| formula | case | theory | remark | result |
|---|---|---|---|---|
| amorphous InGaO_x (In/Ga = 1/1) | In atom (bonded to 6 O; to 5 O without the defect; 3.99 Å from the defect) at an O vacancy holding one H (charge -1; as H on metal; the missing O was bonded to 3 In and 1 Ga; nearest metals Ga at 1.7 Å, In at 2.0 Å, In at 2.4 Å, In at 2.7 Å and In at 2.9 Å) | r²SCAN | such values missed their lab check, which had only other elements; a learned potential made the glass; the structure isn't a minimum in HSE06; it may ionize in a larger cell; metals trap two of the electrons, and in HSE06 such forms are almost never as stable as charge +1 | ¹¹⁵In NQCC (C_Q) -283 MHz; quadrupolar asymmetry 0.73 |
| glassy In₂O₃ | In atom (bonded to 6 O; 3.67 Å from the defect) at an O vacancy (charge 0; the missing O was bonded to 4 In; nearest metals In at 1.7 Å, In at 2.0 Å, In at 2.3 Å, In at 2.7 Å and In at 3.4 Å) | HSE06 on r²SCAN geometries | such values missed their lab check, which had only other elements; a learned potential made the glass | ¹¹⁵In NQCC (C_Q) 138 MHz |
| glassy InGaZnO₄ | In atom (bonded to 6 O; 2.49 Å from the defect) at interstitial H (charge +1; as a hydroxyl; nearest metals Ga at 2.3 Å, In at 2.5 Å, Zn at 2.5 Å, In at 2.8 Å and In at 3.4 Å) | r²SCAN | such values missed their lab check, which had only other elements; a learned potential made the glass; includes a lasting rearrangement of the glass; the sign means little, as η is near 1 | ¹¹⁵In NQCC (C_Q) 239 MHz; quadrupolar asymmetry 0.92 |
| amorphous mixed oxide of indium, gallium and zinc in the atomic proportions 10:1:1 | In atom (bonded to 5 O at 2.06 to 2.19 Å), quenched structure 7, no defects | LAK on r²SCAN geometries | such values missed their lab check, which had only other elements; a learned potential made the glass | ¹¹⁵In NQCC (C_Q) 175 MHz |
| amorphous mixed oxide of indium, gallium and zinc in the atomic proportions 3:2:1 | In atom (bonded to 5 O; 2.69 Å from the defect) at interstitial H (charge -1; as a hydroxyl; nearest metals In at 2.6 Å, Zn at 2.6 Å, In at 2.7 Å, Ga at 2.8 Å and Ga at 3.0 Å) | HSE06 on r²SCAN geometries | such values missed their lab check, which had only other elements; a learned potential made the glass; it may ionize in a larger cell; metals trap two of the electrons, and in HSE06 such forms are almost never as stable as charge +1 | ¹¹⁵In NQCC (C_Q) 145 MHz |
| amorphous InZnO_x (In/Zn = 1/5) | In atom (bonded to 4 O; to 5 O without the defect; 2.42 Å from the defect) at an O vacancy with one H 2.3 Å away (charge -1; as H on metal; the missing O was bonded to 1 In and 4 Zn; the metals nearest to the vacant site are Zn at 1.5 Å, Zn at 1.7 Å, Zn at 2.0 Å, Zn at 2.4 Å and In at 2.4 Å) | r²SCAN | such values missed their lab check, which had only other elements; a learned potential made the glass; it may ionize in a larger cell; metals trap two of the electrons, and in HSE06 such forms are almost never as stable as charge +1 | ¹¹⁵In NQCC (C_Q) 151 MHz; quadrupolar asymmetry 0.57 |
| amorphous InGaO_x (In/Ga = 2/1) | In atom (bonded to 6 O at 2.01 to 2.32 Å), quenched structure 6, no defects | r²SCAN with semicore states | such values missed their lab check, which had only other elements; a learned potential made the glass | ¹¹⁵In NQCC (C_Q) -387 MHz |
| amorphous InZnO_x (In/Zn = 2/1) | In atom (bonded to 5 O; 3.33 Å from the defect) at interstitial H (charge -1; as H on metal; nearest metals Zn at 1.7 Å, In at 2.0 Å, Zn at 2.5 Å, In at 3.1 Å and In at 3.3 Å) | HSE06 on r²SCAN geometries | such values missed their lab check, which had only other elements; a learned potential made the glass; usually not the lowest form at this charge; includes a lasting rearrangement of the glass; the sign means little, as η is near 1 | ¹¹⁵In NQCC (C_Q) -175 MHz |
| amorphous InGaO_x (In/Ga = 1/2) | In atom (bonded to 5 O and 1 H; to 5 O without the defect; 2.10 Å from the defect) at interstitial H (charge -1; as H on metal; nearest metals Ga at 1.8 Å, In at 2.0 Å, In at 2.1 Å, Ga at 3.0 Å and Ga at 3.6 Å) | r²SCAN | such values missed their lab check, which had only other elements; a learned potential made the glass; usually not the lowest form at this charge | ¹¹⁵In NQCC (C_Q) 231 MHz; quadrupolar asymmetry 0.40 |
| amorphous In-Zn oxide (In:Zn = 1:1) | In atom (bonded to 5 O; 3.73 Å from the defect) at interstitial H (charge +1; as a hydroxyl; nearest metals Zn at 2.5 Å, In at 2.6 Å, In at 2.6 Å, In at 2.7 Å and In at 3.1 Å) | LAK on r²SCAN geometries | such values missed their lab check, which had only other elements; a learned potential made the glass; includes a lasting rearrangement of the glass | ¹¹⁵In NQCC (C_Q) 279 MHz |
| amorphous In-Ga-Zn oxide (In:Ga:Zn = 5:1:3) | In atom (bonded to 5 O; to 6 O without the defect; 2.35 Å from the defect) at an O vacancy (charge +2; the missing O was bonded to 2 In and 2 Zn; nearest metals Zn at 1.8 Å, Zn at 2.0 Å, In at 2.4 Å, In at 2.4 Å and Ga at 3.1 Å) | HSE06 on r²SCAN geometries | such values missed their lab check, which had only other elements; a learned potential made the glass; includes a lasting rearrangement of the glass | ¹¹⁵In NQCC (C_Q) 238 MHz |
| amorphous InZnO_x (In/Zn = 1/3) | In atom (bonded to 5 O at 2.11 to 2.19 Å), quenched structure 6, no defects | r²SCAN with semicore states | such values missed their lab check, which had only other elements; a learned potential made the glass | ¹¹⁵In NQCC (C_Q) 243 MHz |
| amorphous In-Ga oxide (In:Ga = 3:1) | In atom (bonded to 5 O and 1 H; to 6 O without the defect; 1.93 Å from the defect) at an O vacancy holding two H (charge 0; as two H on metals; the missing O was bonded to 4 In; nearest metals In at 2.2 Å, In at 2.2 Å, In at 2.2 Å, In at 2.4 Å and In at 3.7 Å) | HSE06 on r²SCAN geometries | such values missed their lab check, which had only other elements; a learned potential made the glass | ¹¹⁵In NQCC (C_Q) 129 MHz |
| amorphous mixed oxide of indium, gallium and zinc in the atomic proportions 1:2:1 | In atom (bonded to 6 O; 3.89 Å from the defect) at an O vacancy holding two H (charge 0; as two H on metals; the missing O was bonded to 2 Ga and 1 Zn; nearest metals Zn at 1.7 Å, Ga at 1.9 Å, Ga at 2.1 Å, Ga at 3.1 Å and Zn at 3.3 Å) | r²SCAN | such values missed their lab check, which had only other elements; a learned potential made the glass; the sign means little, as η is near 1 | ¹¹⁵In NQCC (C_Q) 199 MHz; quadrupolar asymmetry 0.98 |
| amorphous In-Ga-Zn oxide (In:Ga:Zn = 1:3:6) | In atom (bonded to 5 O; 3.01 Å from the defect) at interstitial H (charge -1; as a hydroxyl; nearest metals Ga at 2.5 Å, Zn at 2.5 Å, In at 3.0 Å, In at 3.0 Å and Ga at 3.0 Å) | r²SCAN | such values missed their lab check, which had only other elements; a learned potential made the glass; it may ionize in a larger cell; metals trap two of the electrons, and in HSE06 such forms are almost never as stable as charge +1 | ¹¹⁵In NQCC (C_Q) -213 MHz; quadrupolar asymmetry 0.57 |
| amorphous InZnO_x (In/Zn = 5/1) | In atom (bonded to 6 O; 3.13 Å from the defect) at interstitial H (charge -1; as a hydroxyl; nearest metals Zn at 2.2 Å, In at 2.4 Å, In at 2.5 Å, In at 2.7 Å and In at 3.1 Å) | HSE06 on r²SCAN geometries | such values missed their lab check, which had only other elements; a learned potential made the glass; the structure isn't a minimum in HSE06; it may ionize in a larger cell; metals trap two of the electrons, and in HSE06 such forms are almost never as stable as charge +1; includes a lasting rearrangement of the glass | ¹¹⁵In NQCC (C_Q) -250 MHz |
| amorphous In-Ga-Zn oxide (In:Ga:Zn = 3:1:2) | In atom (bonded to 6 O; 3.48 Å from the defect) at interstitial H (charge +1; as a hydroxyl; nearest metals Zn at 2.5 Å, In at 2.5 Å, In at 2.8 Å, In at 2.9 Å and Ga at 2.9 Å) | r²SCAN | such values missed their lab check, which had only other elements; a learned potential made the glass | ¹¹⁵In NQCC (C_Q) 99 MHz; quadrupolar asymmetry 0.83 |
| amorphous mixed oxide of indium, gallium and zinc in the atomic proportions 3:1:1 | In atom (bonded to 4 O and 1 H; to 5 O without the defect; 2.02 Å from the defect) at an O vacancy holding two H (charge +2; as one H on metal and a hydroxyl; the missing O was bonded to 2 In and 1 Ga; nearest metals Ga at 1.7 Å, In at 2.3 Å, In at 2.9 Å, In at 3.3 Å and Zn at 3.4 Å) | HSE06 on r²SCAN geometries | such values missed their lab check, which had only other elements; a learned potential made the glass; includes a lasting rearrangement of the glass | ¹¹⁵In NQCC (C_Q) -340 MHz |
| amorphous In-Ga-Zn oxide (In:Ga:Zn = 2:3:1) | In atom (with a share of the trapped electrons; neighbours O at 2.14, 2.16, 2.17 and 2.28 Å; nearest metal In at 2.95 Å; 1.53 Å from the defect) at an O vacancy with one H 3.4 Å away (charge -1; as H on metal; the missing O was bonded to 2 In, 1 Ga and 1 Zn; the metals nearest to the vacant site are In at 1.5 Å, In at 1.8 Å, In at 2.6 Å, In at 2.8 Å and Ga at 3.4 Å) | HSE06 on r²SCAN geometries | such values missed their lab check, which had only other elements; a learned potential made the glass; metals trap two of the electrons, and in HSE06 such forms are almost never as stable as charge +1 | ¹¹⁵In NQCC (C_Q) -101 MHz; quadrupolar asymmetry 0.78 |
| amorphous InZnO_x (In/Zn = 1/2) | In atom (with a share of the trapped electrons; neighbours O at 2.22, 2.23 and 2.26 Å; nearest metal Zn at 2.87 Å; 4.03 Å from the defect) at an O vacancy holding one H (charge -1; as H on metal; the missing O was bonded to 4 Zn; nearest metals Zn at 1.7 Å, Zn at 1.8 Å, Zn at 2.3 Å, Zn at 3.2 Å and Zn at 3.4 Å) | HSE06 on r²SCAN geometries | such values missed their lab check, which had only other elements; a learned potential made the glass; it may ionize in a larger cell; metals trap two of the electrons, and in HSE06 such forms are almost never as stable as charge +1; includes a lasting rearrangement of the glass; the sign means little, as η is near 1 | ¹¹⁵In NQCC (C_Q) -251 MHz; quadrupolar asymmetry 0.92 |
| amorphous mixed oxide of indium, gallium and zinc in the atomic proportions 4:1:1 | In atom (bonded to 5 O at 2.10 to 2.22 Å), quenched structure 6, no defects | r²SCAN with semicore states | such values missed their lab check, which had only other elements; a learned potential made the glass | ¹¹⁵In NQCC (C_Q) 338 MHz |
| amorphous In-Ga-Zn oxide (In:Ga:Zn = 2:1:3) | In atom (bonded to 6 O; 3.58 Å from the defect) at interstitial H (charge -1; as H on metal; nearest metals In at 1.9 Å, In at 2.0 Å, In at 3.0 Å, Zn at 3.5 Å and Zn at 3.6 Å) | HSE06 on r²SCAN geometries | such values missed their lab check, which had only other elements; a learned potential made the glass; usually not the lowest form at this charge; includes a lasting rearrangement of the glass | ¹¹⁵In NQCC (C_Q) 163 MHz |
| amorphous mixed oxide of indium, gallium and zinc in the atomic proportions 5:1:6 | In atom (bonded to 4 O; to 5 O without the defect; 2.35 Å from the defect) at an O vacancy (charge 0; the missing O was bonded to 3 In and 1 Zn; nearest metals Zn at 1.6 Å, In at 2.1 Å, In at 2.3 Å, In at 2.8 Å and In at 2.9 Å) | LAK on r²SCAN geometries | such values missed their lab check, which had only other elements; a learned potential made the glass | ¹¹⁵In NQCC (C_Q) 260 MHz |
| amorphous mixed oxide of indium, gallium and zinc in the atomic proportions 2:1:1 | In atom (bonded to 6 O; 3.95 Å from the defect) at an O vacancy with one H 2.1 Å away (charge -1; as H on metal; the missing O was bonded to 2 In and 1 Ga; the metals nearest to the vacant site are Ga at 1.5 Å, In at 1.7 Å, In at 2.3 Å, Ga at 3.8 Å and In at 3.9 Å) | LAK on r²SCAN geometries | such values missed their lab check, which had only other elements; a learned potential made the glass; metals trap two of the electrons, and in HSE06 such forms are almost never as stable as charge +1 | ¹¹⁵In NQCC (C_Q) 107 MHz |